DFT results

compound	space group	system	method	remark	result
MoHfB₂	Amm2	-	phonons alone in PBEsol, at 300 K	-	mean free path of electrons at 300 K 23.3 nm
double perovskite WMgBa₂O₆	Fm3̄m	-	r2SCAN+U	-	formation energy -3.00 eV/atom
LiBa2Bi3	I4mm	wavelength: 1064, thickness: 10	DFT-PBE	-	chroma C* 14; share of sunlight that a flat surface absorbs 46 %; transmittance of daylight through a film 10 nm thick 41 %; width of the hyperbolic range of photon energy 1.33 eV; contrast of the reflectance between polarisations at 1064 nm 58 points
Be₃NiCo₂	P3̄m1	-	DFT-r2SCAN	the magnetic order is undecided	magnetic moment 0.00 μB/atom